Relaxed structures from a DFT study of the aqueous equilibrium [Ce(H2O)8]³⁺ + SO3²⁻ ⇌ [Ce(SO3)(H2O)7]⁺ + H2O; ligand, in any protonation state: sulfite

They can include metastable forms and fragments. Learned potentials proposed many of the starting structures.

A dissolved species (1 Ce, 10 H, 8 O and 1 S atoms, charge +1, doublet), relaxed in B3LYP-D4 in a continuum of water:
20
pbc="F F F"
Ce -0.375 0.264 0.25
O -1.55 -1.733 -1.057
S -1.546 -1.044 -2.672
O -1.099 0.315 -2.18
O -2.97 -1.018 -3.046
O 0.253 2.633 -0.531
O -2.208 0.728 1.32
O 1.329 1.219 1.965
O 0.202 -1.775 1.724
O 1.715 -0.795 -0.942
H -1.47 -2.703 -1.078
H 1.126 2.981 -0.287
H 0.165 2.8 -1.483
H -3.047 0.889 1.766
H 2.035 1.781 1.605
H 1.784 0.556 2.509
H 0.027 -1.701 2.676
H 1.107 -2.12 1.656
H 1.999 -0.398 -1.781
H 2.524 -0.879 -0.413

A dissolved species (1 Ce, 12 H, 9 O and 1 S atoms, charge +1, doublet), relaxed in B3LYP-D4 in a continuum of water:
23
pbc="F F F"
Ce -0.444 0.638 -0.271
O 1.394 1.234 1.256
S 2.705 0.749 1.829
O 3.103 1.61 2.96
O 2.059 -0.662 2.604
O -1.189 2.698 -0.371
O -1.833 -1.069 -1.645
O 0.225 1.226 -2.702
O -2.66 0.335 1.027
O 1.429 -0.984 -1.204
O -0.274 -1.449 1.348
H 2.794 -1.225 2.91
H -1.529 3.598 -0.422
H -2.418 -1.644 -1.126
H -1.333 -1.668 -2.222
H -0.393 1.808 -3.173
H 0.41 0.496 -3.313
H -3.452 0.77 0.674
H -2.937 -0.566 1.259
H 2.237 -0.593 -1.571
H 1.734 -1.659 -0.577
H 0.573 -1.34 1.84
H -0.2 -2.301 0.89

A dissolved species (1 Ce, 8 H, 7 O and 1 S atoms, charge +1, doublet), relaxed in B3LYP-D4 in a continuum of water:
17
pbc="F F F"
Ce -0.527 0.021 -0.232
O 0.391 0.366 2.232
S 0.166 2.1 2.371
O -0.775 2.248 3.491
O -0.564 2.183 1.044
O -2.579 -0.619 -0.001
O 0.416 -2.267 0.295
O 1.876 0.749 -0.985
O -0.771 0.285 -2.74
H 1.081 0.033 2.835
H -3.503 -0.879 0.084
H 0.008 -3.047 -0.114
H 1.375 -2.39 0.194
H 2.344 0.223 -1.653
H 2.526 0.907 -0.282
H -1.47 -0.187 -3.219
H 0.006 0.274 -3.322

A dissolved species (1 Ce, 8 H, 7 O and 1 S atoms, charge +1, doublet), relaxed in B3LYP-D4 in a continuum of water:
17
pbc="F F F"
Ce -0.014 -0.631 0.56
O 0.785 1.563 1.159
S 2.281 1.226 1.507
O 2.172 -0.347 1.493
O 3.076 1.583 0.271
O -1.807 -0.395 2.362
O -0.379 -2.403 -1.263
O -1.699 0.716 -0.802
O 1.521 0.051 -1.397
H -2.713 -0.688 2.17
H 1.082 0.537 -2.112
H -1.421 0.92 -1.71
H 0.076 -2.237 -2.105
H -1.9 0.474 2.786
H 2.182 0.677 -1.005
H -1.295 -2.616 -1.502
H -1.949 1.571 -0.414

A dissolved species (1 Ce, 6 H, 6 O and 1 S atoms, charge +1, doublet), relaxed in B3LYP-D4 in a continuum of water:
14
pbc="F F F"
Ce -0.796 0.177 -0.065
O -1.373 -1.138 1.827
S -1.753 -2.508 1.131
O -1.58 -2.027 -0.371
O -3.215 -2.717 1.352
O 0.955 1.112 1.513
O 1.329 -0.833 -0.919
O -0.182 2.15 -1.644
H 1.677 1.645 1.143
H 1.374 0.503 2.143
H 2.092 -0.258 -1.091
H 1.272 -1.437 -1.677
H 0.744 2.302 -1.894
H -0.544 3.029 -1.447

A dissolved species (1 Ce, 8 H, 7 O and 1 S atoms, charge +1, doublet), relaxed in B3LYP-D4 in a continuum of water:
17
pbc="F F F"
Ce -0.257 -0.339 0.484
O 0.651 1.847 0.946
S 2.053 1.439 1.531
O 1.797 -0.111 1.679
O 3.03 1.576 0.385
O -2.005 -0.513 2.335
O -0.348 -2.436 -0.98
O -1.584 1.018 -1.207
O 1.593 -0.055 -1.301
H -2.631 0.226 2.421
H 1.303 0.355 -2.13
H -1.166 1.834 -1.528
H 0.082 -2.413 -1.85
H -1.674 -0.673 3.235
H 2.247 0.571 -0.898
H -1.2 -2.881 -1.118
H -1.893 0.555 -2.003

A dissolved species (1 Ce, 8 H, 7 O and 1 S atoms, charge +1, doublet), relaxed in B3LYP-D4 in a continuum of water:
17
pbc="F F F"
Ce -0.021 -0.586 0.521
O 0.696 1.633 1.122
S 2.173 1.331 1.572
O 2.092 -0.244 1.588
O 3.039 1.676 0.381
O -1.809 -0.364 2.326
O -0.24 -2.431 -1.251
O -1.499 0.725 -1.079
O 1.623 0.07 -1.349
H -2.702 -0.705 2.154
H 1.22 0.528 -2.103
H -2.43 0.458 -1.151
H 0.188 -2.258 -2.105
H -1.936 0.515 2.719
H 2.251 0.718 -0.936
H -1.13 -2.754 -1.468
H -1.515 1.687 -0.941

A dissolved species (1 Ce, 14 H, 10 O and 1 S atoms, charge +1, doublet), relaxed in B3LYP-D4 in a continuum of water:
26
pbc="F F F"
Ce 0.055 0.128 -0.15
O -2.142 0.025 0.657
S -3.054 -0.998 1.44
O -2.272 -1.26 2.733
O -2.959 -2.281 0.607
O 2.314 -1.187 -0.278
O -0.604 -0.135 -2.628
O -0.564 -2.334 -0.486
O -1.021 2.391 -0.918
O 1.875 1.545 -1.433
O 0.285 -0.946 2.182
O 0.844 1.887 1.585
H 3.134 -0.675 -0.197
H 2.41 -1.922 0.348
H -0.467 0.636 -3.201
H -0.217 -0.885 -3.107
H -0.619 -2.605 -1.415
H -1.498 -2.416 -0.116
H -1.895 2.517 -0.515
H -0.523 3.194 -0.698
H 2.627 1.85 -0.9
H 1.518 2.348 -1.844
H -0.661 -1.129 2.477
H 0.733 -1.806 2.175
H 1.237 1.482 2.374
H 1.465 2.578 1.306

A dissolved species (1 Ce, 14 H, 10 O and 1 S atoms, charge +1, doublet), relaxed in B3LYP-D4 in a continuum of water:
26
pbc="F F F"
Ce 0.03 -0.223 -0.295
O -0.839 1.906 -0.909
S -1.648 2.966 -0.079
O -2.948 2.239 0.267
O -0.839 3.055 1.235
O -2.547 -0.401 -0.171
O -0.553 -2.218 -1.85
O 2.408 -1.252 -0.08
O -0.783 0.513 2.068
O -0.167 -2.324 1.236
O 1.572 1.712 0.589
O 1.218 0.27 -2.529
H -2.945 -0.65 -1.019
H -2.817 0.549 -0.014
H -0.747 -3.05 -1.39
H 0.105 -2.447 -2.526
H 3.142 -0.661 -0.31
H 2.632 -1.611 0.794
H -0.085 0.374 2.726
H -0.85 1.503 1.952
H -0.403 -2.142 2.16
H 0.611 -2.902 1.279
H 2.082 1.498 1.386
H 0.886 2.358 0.882
H 1.48 1.195 -2.659
H 2.006 -0.255 -2.743

A dissolved species (1 Ce, 16 H, 11 O and 1 S atoms, charge +1, doublet), relaxed in B3LYP-D4 in a continuum of water:
29
pbc="F F F"
Ce -0.21 0.168 0.226
O -0.095 -0.937 -1.938
S 1.144 -1.279 -2.832
O 1.989 0.017 -2.765
O 1.911 -2.322 -2.018
O 1.078 -2.094 0.529
O 2.38 0.459 -0.157
O -2.278 0.614 -1.37
O -2.03 -1.635 0.676
O 0.809 2.27 1.434
O 0.044 -0.453 2.747
O -2.06 1.505 1.493
O 0.364 1.986 -1.659
H 0.461 -2.816 0.724
H 1.426 -2.28 -0.39
H 2.891 -0.247 0.267
H 2.447 0.287 -1.139
H -3.107 0.202 -1.081
H -1.936 0.038 -2.078
H -2.131 -2.267 -0.054
H -1.853 -2.18 1.459
H 1.707 2.329 1.067
H 0.384 3.111 1.204
H 0.722 -1.132 2.886
H 0.309 0.291 3.311
H -2.946 1.113 1.443
H -1.901 1.651 2.439
H 0.917 1.42 -2.253
H -0.437 2.181 -2.169

A dissolved species (1 Ce, 14 H, 10 O and 1 S atoms, charge +1, doublet), relaxed in B3LYP-D4 in a continuum of water:
26
pbc="F F F"
Ce -0.035 0.153 0.05
O 0.343 -0.498 2.393
S 0.381 -2.062 2.342
O -0.2 -2.287 0.909
O 1.856 -2.424 2.239
O -0.047 -1.483 -1.974
O -2.45 -0.943 0.264
O -1.479 1.874 1.359
O 2.406 -0.789 0.143
O -1.737 1.255 -1.627
O 1.47 2.097 0.902
O 1.236 1.264 -1.96
H 2.38 1.816 1.084
H 1.98 1.821 -1.681
H -0.246 -2.384 -1.673
H -2.526 0.715 -1.787
H -3.012 -0.576 0.963
H 2.386 -1.458 0.881
H -2.34 2.068 0.957
H 1.609 0.647 -2.61
H 1.153 2.489 1.731
H -1.68 1.592 2.266
H -1.362 1.433 -2.504
H -0.701 -1.294 -2.666
H 2.648 -1.285 -0.655
H -2.031 -1.741 0.651

A dissolved species (1 Ce, 12 H, 9 O and 1 S atoms, charge +1, doublet), relaxed in B3LYP-D4 in a continuum of water:
23
pbc="F F F"
Ce -0.011 -0.072 0.051
O -1.729 0.396 1.71
S -0.857 0.81 2.95
O 0.533 0.945 2.247
O -0.761 -0.444 3.804
O 2.535 -0.267 0.227
O -2.112 0.545 -1.354
O 0.92 0.215 -2.399
O 0.298 2.471 -0.455
O 0.037 -2.052 1.743
O -0.425 -2.29 -1.215
H 1.06 1.136 -2.672
H 0.906 -2.463 1.867
H -2.773 1.067 -0.872
H 2.933 0.13 1.019
H -0.379 2.852 -1.037
H -0.869 -2.984 -0.701
H -0.903 -2.247 -2.059
H -1.964 1.023 -2.185
H -0.2 -1.642 2.618
H 0.28 3.019 0.346
H 0.403 -0.186 -3.115
H 3.077 0.037 -0.518

A dissolved species (1 Ce, 10 H, 8 O and 1 S atoms, charge +1, doublet), relaxed in B3LYP-D4 in a continuum of water:
20
pbc="F F F"
Ce -0.145 0.208 0.065
O -2.184 1.036 -0.923
S -2.998 1.452 0.362
O -1.887 1.14 1.439
O -3.147 2.943 0.317
O -0.917 -2.119 0.801
O 1.099 0.668 2.278
O 1.288 2.146 -0.767
O -0.158 -0.828 -2.289
O 2.065 -1.207 -0.052
H -1.786 -2.168 1.232
H 0.336 -1.65 -2.437
H 0.574 0.851 3.074
H 2.235 2.147 -0.551
H 1.955 -2.167 0.04
H 1.235 2.378 -1.708
H -0.926 -2.815 0.123
H 2.602 -1.09 -0.852
H -1.024 -0.964 -2.706
H 1.784 0.039 2.555

A dissolved species (1 Ce, 14 H, 10 O and 1 S atoms, charge +1, doublet), relaxed in B3LYP-D4 in a continuum of water:
26
pbc="F F F"
Ce -0.021 -0.165 -0.012
O 2.253 -0.94 0.56
S 2.819 0.235 1.424
O 1.496 1.028 1.679
O 3.619 1.093 0.454
O -0.901 2.286 0.298
O -1.316 0.581 -2.185
O -2.598 -0.606 0.198
O -0.789 -0.106 2.55
O 1.651 1.262 -1.422
O 0.605 -1.7 -2.024
O -0.328 -2.647 0.686
H -0.431 2.731 1.021
H -1.842 2.363 0.522
H -0.822 0.433 -3.007
H -1.524 1.529 -2.186
H -2.875 -1.172 0.935
H -3.02 -0.984 -0.589
H 0.024 0.406 2.744
H -1.525 0.499 2.732
H 1.349 2.172 -1.565
H 2.466 1.333 -0.854
H 1.025 -2.531 -1.751
H 1.239 -1.284 -2.63
H 0.475 -3.023 1.08
H -1.027 -2.794 1.343

A dissolved species (1 Ce, 12 H, 9 O and 1 S atoms, charge +1, doublet), relaxed in B3LYP-D4 in a continuum of water:
23
pbc="F F F"
Ce -0.008 -0.049 0.069
O -1.715 0.42 1.746
S -0.83 0.818 2.981
O 0.556 0.945 2.267
O -0.739 -0.441 3.828
O 2.538 -0.281 0.247
O -2.159 0.499 -1.278
O 0.948 0.216 -2.373
O 0.273 2.484 -0.448
O 0.009 -2.05 1.743
O -0.437 -2.253 -1.211
H 1.135 1.127 -2.65
H 0.872 -2.478 1.852
H -2.676 1.252 -0.95
H 2.941 0.115 1.037
H -0.319 2.841 -1.129
H -0.988 -2.908 -0.753
H -0.796 -2.196 -2.111
H -2.041 0.665 -2.227
H -0.209 -1.643 2.623
H 0.156 3.062 0.323
H 0.405 -0.158 -3.085
H 3.085 0.009 -0.5
